When Si-site Pt in low quartz (silicon(IV) oxide) (charge +1, spin 1/2, about C2 symmetry, nucleus: O with 1 Si at 1.68 Å and 1 Pt at 1.88 Å, 1.88 Å from the atom with the most spin, mean of 2 alike) is calculated with HSE (remark: the ground state is unsure), the ¹⁷O A-tensor eigenvalue of smallest magnitude is 28.5 MHz, the intermediate-magnitude principal value of the ¹⁷O hyperfine tensor is 40.1 MHz, the principal component of A(¹⁷O) with the largest absolute value is -87.2 MHz and the core spin-polarisation contribution to A_iso(¹⁷O) is 30.2 MHz.

When Hf-site Mn in m-hafnium(IV) oxide (charge +2, spin 5/2, about C1 symmetry, nucleus: O with 1 Mn at 2.01 Å and 3 Hf at 2.21 to 2.58 Å, 2.01 Å from the atom with the most spin) is calculated with HSE, the ¹⁷O A-tensor eigenvalue of smallest magnitude is -2.11 MHz, the intermediate-magnitude principal value of the ¹⁷O hyperfine tensor is 2.33 MHz, the principal component of A(¹⁷O) with the largest absolute value is -10.3 MHz and the core spin-polarisation contribution to A_iso(¹⁷O) is 2.30 MHz.